First-principles data

Au$_3$Sb$_2$ [Ibam], (010)-oriented surface, 5.7 Å film | r²SCAN | avg. NN distance r$_{NN}$ 2.729 Å | height difference between the highest and lowest nuclei in the film 3.405 Å | shortest interatomic contact 2.697 Å
LaYNiCu [Amm2], (010)-oriented surface, 3.8 Å film | r²SCAN | avg. NN distance r$_{NN}$ 2.673 Å | height difference between the highest and lowest nuclei in the film 3.010 Å | shortest interatomic contact 2.590 Å